Relaxed structures from a DFT study of an ordered monolayer of the alcohol C18H38O (R-OH → RO* + H*, R = octadecyl, H* on a surface anion) on bare AlN(10-10)

They can include metastable forms, forms that only their symmetry keeps from distorting, and reference structures, such as a clean host or a free molecule. Many lattices were held, and may come from another functional. Learned potentials proposed many of the starting structures, and made any amorphous part.

A slab (24 Al, 36 C, 76 H, 24 N and 2 O atoms), relaxed in rev-vdW-DF2 with the first 24 atoms held:
162
Lattice="8.2133 4.3864 0 -2.3426 4.3864 0 0 0 54" pbc="T T F"
N 0.482 2.393 1
N 3.22 3.856 1
N 5.958 5.318 1
Al 1.306 0.851 1.201
Al 4.044 2.313 1.201
Al 6.782 3.775 1.201
Al -1.162 2.178 1.763
Al 1.576 3.64 1.763
N -2.057 3.853 1.84
Al 4.313 5.102 1.763
N 0.681 5.315 1.84
N 3.419 6.777 1.84
N -0.898 1.683 3.64
N 1.839 3.146 3.64
N 4.577 4.608 3.64
Al -0.01 0.019 3.68
Al 2.728 1.481 3.68
Al 5.466 2.944 3.68
Al 0.197 2.927 4.512
Al 2.935 4.389 4.512
N -0.699 4.605 4.535
Al 5.672 5.851 4.512
N 2.039 6.067 4.535
N 4.776 7.529 4.535
Al 1.359 0.741 6.345
N 0.457 2.412 6.334
Al 6.84 3.667 6.346
N 3.209 3.882 6.331
N 5.953 5.346 6.332
Al 4.106 2.201 6.352
Al 1.554 3.664 7.215
Al 4.31 5.134 7.225
N 0.656 5.337 7.235
N 3.415 6.81 7.244
Al 7.034 6.585 7.258
N 6.14 8.265 7.256
N 1.837 3.137 9.024
Al 8.193 4.408 9.046
N 4.594 4.605 9.037
Al 2.773 1.49 9.062
Al 5.438 2.91 9.078
N 7.301 6.07 9.081
Al 2.888 4.485 9.742
N -0.691 4.587 9.893
N 2.042 6.054 9.902
N 4.789 7.509 9.919
Al 0.205 2.924 9.952
Al 5.656 5.829 10.016
H -0.866 4.953 10.846
H 4.542 7.86 10.863
O 0.605 2.44 11.588
O 5.714 5.149 11.622
H 2.111 3.909 11.818
H 3.22 1.77 12.219
C 1.541 3.11 12.396
H 8.026 4.528 12.739
H 6.63 6.608 12.811
C 6.175 5.602 12.89
C 2.56 2.168 13.013
H 1.019 3.688 13.188
H 2.01 1.315 13.45
C 7.208 4.644 13.477
H 6.746 3.647 13.61
H 5.309 5.683 13.58
H 3.918 3.728 13.662
H 2.833 6.015 13.998
C 3.392 2.853 14.093
H 0.043 1.752 14.632
H -0.94 3.975 14.639
C 2.063 6.303 14.742
C 7.8 5.144 14.798
H 2.717 3.252 14.875
H 1.555 5.363 15.033
C -1.71 4.204 15.402
H 6.99 5.308 15.536
H 6.032 7.619 15.645
H 5.566 3.472 15.706
H 4.538 5.726 15.909
C 2.728 6.906 15.976
H 1.783 1.357 16.397
H 0.805 3.625 16.5
C -1.028 4.772 16.649
C 3.739 5.974 16.635
H 4.287 2.787 16.712
H 3.249 5.012 16.879
C 0.028 3.847 17.259
H 0.547 0.615 17.415
H -0.436 2.873 17.507
H 4.828 7.536 17.665
H 6.196 5.421 17.799
C 4.363 6.559 17.899
H 1.156 5.403 18.261
H 2.543 3.301 18.383
C 0.695 4.427 18.51
C 5.402 5.645 18.539
H 3.562 6.779 18.633
H 4.938 4.67 18.782
C 1.753 3.513 19.132
H -0.083 4.649 19.267
H 1.297 2.534 19.372
H 6.489 7.217 19.554
H -0.334 0.729 19.672
C 6.036 6.236 19.796
H 2.851 5.077 20.154
H 4.25 2.981 20.277
C 2.397 4.096 20.393
C 7.092 5.331 20.422
H 5.243 6.447 20.541
H 6.638 4.351 20.667
C 3.455 3.188 21.021
H 1.607 4.307 21.142
H 3.003 2.206 21.258
H -0.027 2.517 21.428
H -0.976 4.806 21.546
C -0.479 1.537 21.674
H 4.542 4.756 22.048
H 3.601 7.047 22.174
C 0.58 0.631 22.297
C 4.09 3.774 22.285
H 6.946 6.136 22.423
H 5.998 8.424 22.541
C 5.148 2.869 22.917
H 3.296 3.981 23.03
H 2.354 6.273 23.155
H 1.675 2.202 23.307
H 0.728 4.492 23.434
C 1.221 1.222 23.551
H 6.231 4.442 23.938
H 5.291 6.733 24.078
C 5.779 3.46 24.178
C -0.066 4.702 24.179
H 0.431 1.436 24.298
H -0.52 3.721 24.417
C 4.494 6.948 24.818
H 4.984 3.672 24.921
H 4.043 5.967 25.064
H 3.366 1.882 25.2
H 2.417 4.18 25.355
C 0.563 5.291 25.44
H 5.576 8.53 25.821
H 6.972 6.43 25.996
C 1.607 4.381 26.084
C 5.122 7.552 26.074
H -0.236 5.509 26.175
H 1.15 3.398 26.303
C 6.176 6.661 26.73
H 4.325 7.774 26.811
H 5.72 5.69 26.999
H 2.665 5.942 27.139
H 4.074 3.832 27.303
C 2.209 4.96 27.364
H -0.964 3.878 27.701
H 0.464 1.787 27.919
C -1.409 2.904 27.974
C 3.249 4.044 28.004
H 1.397 5.162 28.088
H 2.805 3.077 28.29
C -0.347 2.023 28.628
H 6.009 7.516 28.708
H 3.687 4.493 28.91
H 7.438 5.451 28.963
H 0.106 2.515 29.503

A slab (24 Al, 36 C, 76 H, 24 N and 2 O atoms), relaxed in rev-vdW-DF2 with the first 24 atoms held:
162
Lattice="-7.8182 1.4622 0 -0.3952 -5.8486 0 0 0 54" pbc="T T F"
N -2.651 -4.917 1
N -7.731 -1.993 1
N -4.993 -0.531 1
Al -6.907 -3.536 1.201
Al -4.17 -2.074 1.201
Al -1.432 -0.612 1.201
Al -1.557 -3.671 1.763
N -5.19 -3.458 1.84
N -2.452 -1.996 1.84
Al -6.638 -0.746 1.763
Al -3.9 0.716 1.763
N -7.532 0.928 1.84
N -1.293 -4.165 3.64
N -6.374 -1.241 3.64
N -3.636 0.221 3.64
Al -0.405 -5.829 3.68
Al -5.485 -2.905 3.68
Al -2.747 -1.443 3.68
Al -2.936 -4.384 4.512
N -6.57 -4.168 4.535
Al -0.198 -2.921 4.512
N -3.832 -2.706 4.535
N -1.094 -1.244 4.535
Al -5.279 0.003 4.512
N -2.669 -4.888 6.329
Al -6.848 -3.649 6.346
N -7.734 -1.969 6.331
Al -1.372 -0.714 6.341
N -5.012 -0.512 6.34
Al -4.111 -2.186 6.352
Al -4.32 -5.109 7.228
Al -1.566 -3.63 7.202
N -5.215 -3.431 7.248
N -2.455 -1.956 7.238
N -7.545 0.943 7.245
Al -6.645 -0.735 7.27
Al -0.4 -5.831 9.03
N -1.287 -4.172 9.001
N -3.627 0.209 9.046
Al -5.446 -2.887 9.083
Al -2.771 -1.472 9.068
N -6.377 -1.235 9.104
Al -2.987 -4.264 9.708
N -6.562 -4.189 9.873
N -3.82 -2.71 9.898
N -1.077 -1.257 9.907
Al -0.215 -2.957 9.984
Al -5.244 -0.006 10.016
H -6.714 -3.909 10.854
H -1.237 -1 10.894
O -0.364 -3.613 11.588
O -4.968 -0.125 11.729
H -2.873 -0.174 11.84
H -6.246 -2.339 12.333
C -3.79 -0.2 12.493
C -7.296 -2.304 12.687
H -3.823 -2.335 12.68
H -7.611 -4.441 12.819
H -4.104 -5.151 13.144
H -7.359 -1.416 13.349
C -3.747 -1.46 13.352
C -7.599 -3.561 13.493
H -1.604 -1.706 13.636
H -0.79 -4.947 13.941
H -4.657 -1.453 13.98
H -5.546 -3.833 14.074
C -2.517 -1.589 14.252
C -6.534 -3.772 14.568
H -2.766 -3.705 14.614
H -2.38 -0.659 14.841
H -6.43 -0.052 14.775
H -6.488 -2.879 15.223
C -2.65 -2.777 15.21
C -6.337 0.835 15.43
H -0.543 -3.071 15.632
H -3.592 -2.67 15.783
H -4.238 0.517 15.841
H -7.291 0.909 15.986
C -1.49 -2.952 16.191
C -5.183 0.623 16.409
H -1.814 -5.065 16.531
H -5.488 -1.497 16.709
H -1.373 -2.027 16.79
H -5.453 -4.315 17.03
C -1.684 -4.143 17.133
C -5.362 -0.585 17.324
H -7.404 -3.012 17.561
H -2.63 -4.016 17.694
H -3.257 -0.906 17.713
H -6.302 -0.477 17.899
C -0.533 -4.345 18.12
C -4.195 -0.785 18.29
H -0.478 -0.608 18.457
H -4.512 -2.899 18.62
H -0.401 -3.424 18.723
H -4.059 0.135 18.894
C -0.732 -5.536 19.059
C -4.379 -1.979 19.224
H -6.449 -4.415 19.461
H -1.672 -5.404 19.63
H -2.275 -2.303 19.622
H -5.319 -1.857 19.795
C -7.388 -4.282 20.033
C -3.215 -2.176 20.194
H -7.33 -0.545 20.374
H -3.544 -4.287 20.53
H -7.246 -3.362 20.633
H -3.08 -1.254 20.795
C -7.186 0.376 20.974
C -3.407 -3.366 21.132
H -5.083 0.035 21.369
H -1.306 -3.699 21.533
H -0.305 -0.953 21.549
H -4.348 -3.238 21.701
C -6.021 0.169 21.943
C -2.246 -3.567 22.104
H -6.357 -1.941 22.285
H -2.192 0.173 22.443
H -5.876 1.09 22.542
H -2.106 -2.645 22.703
C -6.215 -1.02 22.885
C -2.442 -4.756 23.043
H -4.114 -1.367 23.287
H -8.16 -3.642 23.44
H -7.154 -0.887 23.457
H -3.38 -4.621 23.616
C -5.053 -1.226 23.857
C -1.279 -4.964 24.012
H -5.401 -3.333 24.21
H -1.237 -1.221 24.36
H -4.906 -0.303 24.453
H -1.131 -4.041 24.609
C -5.256 -2.409 24.804
C -1.089 -0.299 24.956
H -3.16 -2.767 25.214
H -6.196 -2.268 25.372
H -6.812 0.795 25.364
H -2.028 -0.156 25.525
C -4.098 -2.616 25.781
C -7.749 0.953 25.932
H -4.459 -4.718 26.149
H -0.314 -2.605 26.303
H -3.947 -1.689 26.369
H -7.988 -3.968 26.518
C -4.312 -3.789 26.737
C -0.155 -1.678 26.89
H -2.223 -4.153 27.157
H -5.253 -3.638 27.3
H -5.89 -0.614 27.311
H -1.093 -1.515 27.453
C -3.16 -3.995 27.721
C -6.825 -0.435 27.874
H -3.134 -0.261 28.119
H -3.009 -3.067 28.304
H -7.234 -2.54 28.285
H -6.657 0.494 28.451
C -3.39 -5.167 28.675
C -7.078 -1.596 28.836
H -4.295 -5.01 29.286
H -2.539 -5.306 29.361
H -7.981 -1.417 29.443
H -6.232 -1.747 29.525

A slab (24 Al, 36 C, 76 H, 24 N and 2 O atoms), relaxed in rev-vdW-DF2 with the first 24 atoms held:
162
Lattice="8.2133 4.3864 0 -2.3426 4.3864 0 0 0 54" pbc="T T F"
N 0.482 2.393 1
N 3.22 3.856 1
N 5.958 5.318 1
Al 1.306 0.851 1.201
Al 4.044 2.313 1.201
Al 6.782 3.775 1.201
Al -1.162 2.178 1.763
Al 1.576 3.64 1.763
N -2.057 3.853 1.84
Al 4.313 5.102 1.763
N 0.681 5.315 1.84
N 3.419 6.777 1.84
N -0.898 1.683 3.64
N 1.839 3.146 3.64
N 4.577 4.608 3.64
Al -0.01 0.019 3.68
Al 2.728 1.481 3.68
Al 5.466 2.944 3.68
Al 0.197 2.927 4.512
Al 2.935 4.389 4.512
N -0.699 4.605 4.535
Al 5.672 5.851 4.512
N 2.039 6.067 4.535
N 4.776 7.529 4.535
Al 4.09 2.202 6.34
Al 6.855 3.668 6.344
N 3.175 3.861 6.311
N 5.973 5.349 6.309
Al 1.363 0.739 6.365
N 0.472 2.425 6.375
Al 4.3 5.126 7.126
N 3.402 6.785 7.187
Al 1.569 3.668 7.288
N -2.062 3.884 7.266
N 0.668 5.35 7.295
Al 7.03 6.579 7.287
N 4.585 4.561 8.841
Al 5.536 2.957 8.995
Al 2.717 1.493 9.089
N 7.28 6.041 9.129
Al 5.806 8.732 9.107
N 1.865 3.184 9.176
Al 3.077 4.479 9.902
N -0.7 4.592 9.945
Al 5.51 5.822 9.882
N 2.06 6.07 9.922
N 4.763 7.478 9.905
Al 0.16 2.903 10.035
H -0.945 4.934 10.892
H 2.033 6.441 10.885
O 4.36 4.84 11.255
O 0.334 2.328 11.691
H 1.456 3.894 12.53
H 6.355 4.121 12.512
C 4.492 5.153 12.651
H 4.791 6.216 12.734
H 2.723 1.779 12.837
C 0.914 2.955 12.812
H 3.515 5.045 13.16
C 5.555 4.251 13.268
H 5.129 3.243 13.441
C 1.885 2.017 13.525
H 0.121 3.271 13.525
H 1.358 1.061 13.71
H 6.628 5.78 14.342
H 5.635 8.035 14.367
C 6.163 4.799 14.556
H 2.929 3.548 14.657
C 2.441 2.572 14.838
H 1.907 5.78 14.784
C 7.213 3.858 15.142
H 5.375 4.99 15.311
H 4.401 7.27 15.376
H 1.606 2.78 15.536
C 1.1 6.017 15.506
H 0.605 5.052 15.729
H 0.18 0.976 16.154
H -0.87 3.196 16.217
C 7.9 4.401 16.393
H 4.554 3.162 16.555
H 3.529 5.394 16.657
C 4.07 2.192 16.781
C -1.632 3.436 16.985
H 7.136 4.639 17.159
H 6.085 6.862 17.224
C 2.752 5.636 17.409
H 3.275 2.42 17.519
H 2.264 4.672 17.654
H -0.442 4.934 17.996
H 0.84 2.763 18.075
C -0.943 3.976 18.236
H 3.914 7.162 18.413
H 5.227 5.01 18.507
C 3.427 6.199 18.66
C 0.073 3.01 18.837
H -1.708 4.223 18.998
H -0.427 2.052 19.079
C 4.458 5.25 19.268
H 2.657 6.439 19.419
H 3.971 4.287 19.513
H 1.25 4.519 19.848
H 2.553 2.362 19.928
C 0.758 3.556 20.088
H 5.632 6.768 20.27
H 6.939 4.611 20.364
C 5.142 5.807 20.516
C 1.785 2.601 20.69
H -0.01 3.796 20.85
H 1.295 1.639 20.933
C 6.17 4.854 21.124
H 4.375 6.05 21.278
H 5.68 3.892 21.369
H 2.956 4.118 21.697
H 1.919 6.347 21.791
C 2.466 3.155 21.94
H -0.871 1.987 22.126
H -1.905 4.216 22.232
C 6.852 5.412 22.373
C 3.492 2.203 22.55
H 1.695 3.397 22.699
H 0.658 5.629 22.796
C 7.879 4.463 22.987
H 6.082 5.656 23.132
H 5.046 7.889 23.238
H 4.659 3.726 23.551
H 3.629 5.961 23.666
C 4.169 2.765 23.799
H 0.838 1.6 23.981
H -0.206 3.828 24.129
C 0.341 0.645 24.235
C 2.852 6.204 24.418
H 3.396 3.01 24.554
H 2.362 5.242 24.664
C -0.985 4.086 24.873
H -0.434 0.903 24.984
H -1.482 3.131 25.13
H 4.007 7.734 25.423
H 5.327 5.595 25.573
C 3.515 6.774 25.671
H 0.175 5.623 25.858
H 1.476 3.468 26.043
C -0.323 4.669 26.12
C 4.534 5.833 26.31
H 2.732 7.023 26.413
H 4.046 4.869 26.547
C 0.691 3.735 26.778
H -1.105 4.934 26.859
H 0.194 2.783 27.046
H 5.649 7.372 27.338
H 7 5.219 27.487
C 5.172 6.404 27.577
H 1.84 5.284 27.75
H 3.157 3.122 27.981
C 1.344 4.335 28.023
C 6.2 5.466 28.205
H 4.378 6.63 28.313
H 5.733 4.516 28.514
C 2.355 3.401 28.684
H 0.556 4.602 28.751
H 1.873 2.466 29.017
H 6.673 5.913 29.094
H 2.826 3.868 29.563

A slab (16 Al, 18 C, 38 H, 16 N and 1 O atoms), relaxed in rev-vdW-DF2 with the first 16 atoms held:
89
Lattice="5.4756 2.9243 0 -2.3426 4.3864 0 0 0 54" pbc="T T F"
N 0.482 2.393 1
N 3.22 3.856 1
Al 1.306 0.851 1.201
Al 4.044 2.313 1.201
Al -1.162 2.178 1.763
Al 1.576 3.64 1.763
N -2.057 3.853 1.84
N 0.681 5.315 1.84
N -0.898 1.683 3.64
N 1.839 3.146 3.64
Al -0.01 0.019 3.68
Al 2.728 1.481 3.68
Al 0.197 2.927 4.512
Al 2.935 4.389 4.512
N -0.699 4.605 4.535
N 2.039 6.067 4.535
Al 4.103 2.204 6.345
N 0.467 2.416 6.339
N 3.21 3.878 6.328
Al 1.366 0.736 6.353
Al 1.569 3.672 7.221
Al 4.29 5.124 7.231
N 0.675 5.346 7.24
N 3.396 6.799 7.246
N 1.858 3.145 9.036
Al 0.033 0.019 9.078
Al 2.706 1.451 9.069
N 4.572 4.591 9.064
Al 0.152 3.031 9.733
N -0.692 4.596 9.9
N 2.051 6.043 9.903
Al 2.94 4.38 9.981
H 1.87 6.401 10.858
O 3.169 3.798 11.625
H 1.084 3.519 11.824
H 2.182 1.304 12.139
C 2.05 3.439 12.414
C 2.116 2.026 12.975
H -0.037 1.906 13.22
H 1.912 4.174 13.233
H -1.624 3.968 13.513
H 3.035 1.925 13.58
C 0.878 1.72 13.819
C -1.528 4.678 14.359
H 0.835 2.429 14.67
H 4.184 3.333 14.826
H -0.579 4.426 14.87
H 2.505 5.287 15.011
C 5.122 3.024 15.327
C 2.626 5.988 15.861
H -0.23 0.795 16.181
H 2.856 1.757 16.305
H 3.558 5.679 16.372
H 1.165 3.707 16.523
C 1.445 5.834 16.818
C 1.276 4.417 17.366
H 3.91 2.153 17.664
H -0.843 4.576 17.774
H 2.2 4.113 17.895
H -0.213 2.149 18.027
C 0.079 4.275 18.307
C -0.097 2.864 18.866
H 0.188 4.99 19.146
H 3.26 5.96 19.276
H 0.825 2.556 19.395
H 3.896 3.528 19.535
C -1.293 2.732 19.808
C 4.003 4.247 20.371
H -1.18 3.45 20.644
H 1.883 4.424 20.767
H 4.923 3.945 20.909
H 2.491 1.993 21.042
C 2.801 4.119 21.305
C 2.614 2.713 21.875
H 2.911 4.839 22.14
H 0.502 2.915 22.291
H 3.536 2.405 22.404
H -1.224 4.86 22.563
C 1.421 2.601 22.823
C 1.217 1.198 23.395
H 1.547 3.321 23.656
H 4.57 4.315 23.732
H -0.22 5.279 23.955
H 2.823 6.251 24.081
C -0.008 1.091 24.303
C 2.923 7.003 24.882
H 0.085 1.824 25.126
H 4.359 2.561 25.507
H -1.694 3.78 25.505

A slab (16 Al, 18 C, 38 H, 16 N and 1 O atoms), relaxed in rev-vdW-DF2 with the first 16 atoms held:
89
Lattice="-5.0804 2.9243 0 -0.3952 -5.8486 0 0 0 54" pbc="T T F"
N -4.994 -0.531 1
N -2.256 0.931 1
Al -4.17 -2.074 1.201
Al -1.432 -0.612 1.201
Al -1.557 -3.671 1.763
N -2.452 -1.996 1.84
Al -3.9 0.716 1.763
N -4.794 2.39 1.84
N -1.293 -4.165 3.64
N -3.636 0.221 3.64
Al -0.405 -5.829 3.68
Al -2.747 -1.443 3.68
Al -2.936 -4.384 4.512
Al -0.198 -2.921 4.512
N -3.832 -2.706 4.535
N -1.094 -1.244 4.535
Al -1.378 -0.713 6.344
N -5.001 -0.517 6.331
N -2.273 0.964 6.338
Al -4.105 -2.194 6.354
Al -1.561 -3.636 7.227
N -2.454 -1.96 7.245
Al -3.925 0.735 7.229
N -4.822 2.409 7.24
N -1.282 -4.172 9.049
Al -5.45 -2.906 9.064
Al -2.768 -1.469 9.076
N -3.638 0.212 9.058
Al -3 -4.258 9.717
N -3.836 -2.704 9.884
N -1.079 -1.267 9.903
Al -5.262 -0.035 10.002
H -1.212 -1.029 10.899
O -5.092 -0.326 11.706
H -2.483 -4.632 11.858
H -5.177 -2.372 12.089
C -0.418 -4.326 12.524
C -1.925 -4.297 12.779
H -2.231 -3.243 12.924
H -4.987 -1.315 13.503
H -4.123 0.873 13.488
H -1.939 -0.381 13.695
C -2.018 0.695 13.947
C -3.453 1.038 14.352
H -3.901 -3.727 14.583
H -1.735 -4.99 14.808
H -0.972 -2.529 15.039
H -3.864 -0.84 15.352
C -3.956 0.246 15.557
C -0.325 -2.353 15.921
H -0.412 -1.27 16.143
H -3.304 0.44 16.432
H -2.951 -2.996 16.601
H -0.774 -4.241 16.882
C -0.852 -3.158 17.107
C -2.296 -2.82 17.477
H -2.375 -1.737 17.697
H -5.279 -0.064 17.986
H -4.525 2.38 18.162
H -2.342 1.146 18.454
C -2.821 -3.618 18.67
C -4.267 -3.286 19.038
H -4.351 -2.202 19.253
H -2.168 -3.438 19.547
H -1.413 -1.007 19.735
H -4.308 0.681 20.017
C -4.391 1.765 20.233
C -0.755 -0.828 20.609
H -0.838 0.255 20.829
H -3.735 1.946 21.107
H -3.373 -1.472 21.325
H -1.188 -2.713 21.581
C -1.267 -1.63 21.804
C -2.708 -1.299 22.193
H -2.787 -0.217 22.42
H -0.603 -1.456 22.673
H -5.318 -1.927 22.922
H -3.139 -3.189 23.156
C -3.212 -2.108 23.388
C -4.647 -1.771 23.79
H -4.717 -0.692 24.034
H -2.54 -1.941 24.253
H -1.81 0.496 24.51
H -4.686 2.181 24.733
C -5.159 -2.59 24.975
C -1.52 -5.174 25.355
H -1.615 -4.112 25.635
H -4.495 -2.427 25.844
H -1.477 0.07 26.206

A slab (16 Al, 18 C, 38 H, 16 N and 1 O atoms), relaxed in rev-vdW-DF2 with the first 16 atoms held:
89
Lattice="5.4756 2.9243 0 -2.3426 4.3864 0 0 0 54" pbc="T T F"
N 0.482 2.393 1
N 3.22 3.856 1
Al 1.306 0.851 1.201
Al 4.044 2.313 1.201
Al -1.162 2.178 1.763
Al 1.576 3.64 1.763
N -2.057 3.853 1.84
N 0.681 5.315 1.84
N -0.898 1.683 3.64
N 1.839 3.146 3.64
Al -0.01 0.019 3.68
Al 2.728 1.481 3.68
Al 0.197 2.927 4.512
Al 2.935 4.389 4.512
N -0.699 4.605 4.535
N 2.039 6.067 4.535
Al 4.103 2.203 6.347
N 0.468 2.416 6.338
N 3.208 3.878 6.328
Al 1.366 0.736 6.353
Al 1.568 3.67 7.224
Al 4.291 5.123 7.228
N 0.675 5.346 7.243
N 3.397 6.799 7.247
N 1.854 3.144 9.042
Al 0.037 0.021 9.079
Al 2.701 1.448 9.073
N 4.569 4.589 9.055
Al 0.147 3.019 9.742
N -0.687 4.589 9.911
N 2.044 6.053 9.902
Al 2.934 4.39 9.973
H 1.877 6.411 10.86
O 3.23 3.909 11.627
H 0.555 2.651 11.993
H 2.06 1.716 12.158
C 1.467 2.516 12.637
C 2.298 3.803 12.687
H 1.629 4.692 12.73
H 4.946 3.552 13.476
H -1.246 4.336 13.546
H 2.863 3.798 13.639
C 1.013 2.055 14.021
C 0.409 0.652 14.059
H 0.307 2.785 14.462
H 1.904 2.068 14.68
H 3.378 5.39 15.014
H 1.74 6.04 15.134
C 0.179 0.18 15.496
C 2.743 6.078 15.605
H 4.988 3.816 16.023
H -1.199 4.605 16.041
H 2.635 3.472 16.499
H 1.031 4.163 16.757
C 2.658 5.565 17.042
C 2.066 4.16 17.153
H 3.674 5.569 17.486
H 2.061 6.269 17.656
H 1.999 1.522 18
H 0.414 2.229 18.325
C 2.065 3.607 18.578
C 1.462 2.207 18.685
H 3.106 3.587 18.959
H 1.515 4.3 19.245
H -0.931 3.942 19.51
H 5.313 3.193 19.871
C 1.5 1.636 20.102
C -1.45 4.624 20.21
H 2.551 1.607 20.454
H 0.972 2.323 20.792
H 3.974 4.887 21.037
H 2.41 5.615 21.413
C -1.39 4.045 21.623
C 3.469 5.576 21.741
H -0.333 4.006 21.955
H 0.444 0.347 22.325
H 3.41 2.917 22.578
H 1.853 3.657 22.957
C 3.538 5 23.155
C 2.912 3.612 23.281
H -0.878 2.03 23.477
H 3.04 5.694 23.859
H 0.485 5.322 24.118
H 1.274 1.685 24.546
C 2.981 3.036 24.696
C 2.346 1.65 24.807
H 4.04 2.989 25.016
H 2.482 3.732 25.396
H 0.086 5.628 25.827

A slab (40 Al, 36 C, 76 H, 40 N and 2 O atoms), relaxed in rev-vdW-DF2 with the first 40 atoms held:
194
Lattice="-1.9475 10.235 0 -7.8182 1.4622 0 0 0 54" pbc="T T F"
N -2.256 0.931 1
N -7.336 3.856 1
N -4.598 5.318 1
N -1.861 6.78 1
N -6.941 9.704 1
Al -6.512 2.313 1.201
Al -3.774 3.775 1.201
Al -1.037 5.237 1.201
Al -6.117 8.161 1.201
Al -3.379 9.623 1.201
Al -1.162 2.178 1.763
N -4.794 2.39 1.84
N -2.057 3.852 1.84
Al -6.243 5.102 1.763
Al -3.505 6.564 1.763
N -7.137 6.777 1.84
N -4.399 8.239 1.84
Al -8.585 9.489 1.763
Al -5.847 10.951 1.763
N -9.48 11.163 1.84
N -0.898 1.683 3.64
N -5.979 4.608 3.64
N -3.241 6.07 3.64
N -8.321 8.994 3.64
N -5.583 10.456 3.64
Al -0.01 0.019 3.68
Al -5.09 2.944 3.68
Al -2.352 4.406 3.68
Al -7.433 7.33 3.68
Al -4.695 8.792 3.68
Al -2.541 1.465 4.512
N -6.175 1.681 4.535
N -3.437 3.143 4.535
Al -7.621 4.389 4.512
Al -4.884 5.851 4.512
N -8.517 6.067 4.535
Al -2.146 7.314 4.512
N -5.78 7.529 4.535
N -3.042 8.991 4.535
Al -7.226 10.238 4.512
N -2.273 0.957 6.342
Al -6.448 2.201 6.345
N -7.347 3.875 6.325
Al -0.981 5.13 6.345
N -4.609 5.337 6.34
N -1.873 6.808 6.335
N -6.952 9.719 6.327
Al -3.711 3.655 6.354
Al -6.056 8.043 6.354
Al -3.322 9.51 6.356
Al -1.167 2.209 7.22
N -4.809 2.409 7.245
N -2.062 3.886 7.25
Al -6.266 5.119 7.221
Al -3.523 6.604 7.214
N -7.162 6.791 7.241
N -4.42 8.269 7.248
Al -8.59 9.523 7.224
Al -5.873 10.96 7.236
N -9.484 11.196 7.235
N -0.883 1.687 9.042
N -5.973 4.58 9.037
N -8.309 8.984 9.037
Al -5.038 2.934 9.079
Al -2.366 4.354 9.084
N -3.217 6.047 9.072
Al -7.388 7.333 9.063
Al -4.694 8.773 9.136
Al -1.983 10.226 9.06
N -5.613 10.437 9.071
Al -2.596 1.551 9.717
Al -4.949 5.945 9.722
Al -2.197 7.453 9.733
N -6.17 1.671 9.879
N -3.42 3.123 9.928
N -8.495 6.037 9.902
N -5.778 7.502 9.906
N -3.043 9.002 9.894
Al -7.592 4.366 9.971
Al -7.248 10.222 10.011
H -6.332 1.979 10.854
H -8.604 6.285 10.896
H -1.5 6.575 11.467
O -7.265 3.953 11.636
O -7.25 9.951 11.731
H -1.131 0.386 11.832
H -6.989 7.947 12.221
H -1.351 2.852 12.449
H -2.999 4.692 12.375
C -9.079 8.476 12.477
C -7.589 8.837 12.513
H -1.881 7.919 12.594
C -8.236 3.735 12.651
C -0.772 0.796 12.8
H -7.662 1.696 13.02
H -4.519 8.904 13.054
C -2.978 5.265 13.326
H -3.776 6.03 13.256
H -4.498 2.851 13.471
C -1.617 5.941 13.505
H -8.645 6.626 13.501
H -2.75 1.087 13.639
H -7.835 4.115 13.613
H -7.348 9.058 13.572
C -1.823 0.526 13.876
C -4.116 9.277 14.017
H -5.413 4.158 14.231
H -5.894 7.185 14.248
H -3.189 8.704 14.214
C -4.543 3.49 14.375
C -3.265 4.318 14.493
H -1.573 6.406 14.509
H -2.403 3.631 14.613
H -7.892 11.302 14.703
H -1.465 0.913 14.851
H -6.011 9.637 14.988
C -5.117 9.001 15.138
C -5.544 7.537 15.239
H -6.892 2.377 15.428
H -3.305 4.911 15.429
H -7.462 5.521 15.36
H -4.665 6.913 15.49
C -5.997 1.742 15.582
C -4.751 2.623 15.619
H -3.858 1.984 15.769
H -7.511 7.952 16.035
H -9.36 9.616 15.966
H -4.683 9.32 16.105
C -6.644 7.303 16.273
C -7.11 5.851 16.358
H -1.237 2.382 16.495
H -4.802 3.28 16.511
H -6.248 5.202 16.607
H -2.451 9.482 16.698
C -9.387 10.291 16.846
C -8.125 11.151 16.857
H -7.237 10.506 17.008
H -1.271 4.811 17.127
H -3.015 6.488 17.192
H -6.288 7.63 17.269
C -8.222 5.631 17.382
C -0.863 2.716 17.483
H -2.776 0.684 17.69
H -6.21 1.598 17.73
H -7.81 3.534 17.716
H -3.913 7.823 17.926
C -3.043 7.155 18.077
C -1.766 7.995 18.111
H -2.83 3.121 18.29
H -8.709 8.795 18.258
H -4.523 4.828 18.38
H -7.872 5.972 18.377
C -1.949 2.495 18.535
C -2.384 1.036 18.664
H -1.498 0.409 18.884
H -6.153 9.19 18.935
H -1.793 8.666 18.992
H -5.416 6.164 19.118
C -4.554 5.486 19.272
C -3.269 6.312 19.331
H -4.344 1.408 19.499
H -1.582 2.853 19.516
H -6.078 3.183 19.542
H -2.403 5.638 19.482
C -3.444 0.81 19.742
C -5.79 9.578 19.907
H -7.643 7.514 20.142
H -3.3 6.974 20.219
H -4.892 8.98 20.16
H -6.95 4.516 20.31
C -6.095 3.825 20.446
C -4.798 4.632 20.515
H -3.071 1.198 20.711
H -7.675 1.526 20.707
H -3.945 3.943 20.664
H -7.756 9.964 20.717
C -6.867 9.356 20.969
C -7.286 7.894 21.12
H -1.356 4.359 21.347
H -4.821 5.286 21.41
H -6.401 7.28 21.381
H -0.697 1.387 21.547
C -7.649 2.168 21.604
C -6.338 2.951 21.677
H -5.492 2.25 21.793
H -1.441 6.831 21.9
H -6.503 9.735 21.944
C -8.38 7.679 22.167
C -0.978 4.753 22.306
H -7.788 1.519 22.483
H -6.335 3.587 22.581
H -7.943 5.587 22.61
H -1.775 4.624 23.055
H -8.026 8.059 23.144
